DFT results

hybrid DFT (HSE06) run on rutile GeO2 (P42/mnm, #136), N–vacancy complex (N_O–V_O), charge 0, spin 1/2, about C2v symmetry, nucleus: Ge with 6 O at 1.87 to 1.92 Å, 5.33 Å from the atom with the most spin, mean of 4 alike (remark: this charge is never the stable one) finished: nuclear quadrupole coupling constant C_Q of ⁷³Ge = 18.9 MHz, asymmetry parameter of the electric-field-gradient (EFG) tensor = 0.72, Voronoi spin population of the atom = 0.003 electrons, s-orbital spin population in the atom's PAW sphere = 0.003 electrons, site-projected net spin of p character (PAW sphere) = 0.001 electrons
DD-PBE0 on HSE06 geometries run on hexagonal La2O3 (P-3m1, #164), Ge–Y complex (Ge_La–Y_La), charge 0, spin 1/2, about Cs symmetry, nucleus: Ge with 4 O at 1.88 to 1.93 Å, part of the defect and with the most spin (remark: this charge is never the stable one) finished: nuclear quadrupole coupling constant C_Q of ⁷³Ge = 24.6 MHz, Voronoi spin population of the atom = 0.435 electrons